Simulation summary

ILi (Fm-3m, #225); HSEsol; νTO(Γ) 143 cm⁻¹ [experimental value: zone-centre TO phonon = 144 cm⁻¹ (NaCl structure)]